First-principles data

HSE06 ΔSCF on r2SCAN+rVV10 geometries predicts that a surface Hf atom (bonded to 6 O, and to C of the adsorbate; 1.1 Å below the adsorbate-free surface's top heavy atom) beside intact adsorbed CO on hydroxylated monoclinic HfO2(001), with 7.6 bridging OH per nm² (coverage 0.95 per nm²) (remark: its lab check passed, but had no case like this; its calibration, in a metal, may not carry over; less sure for a transition metal in a compound) has a Hf 4f7/2 binding energy (referenced to the vacuum level of the adsorbate-free surface, calibrated to one measured line) of 21.43 eV.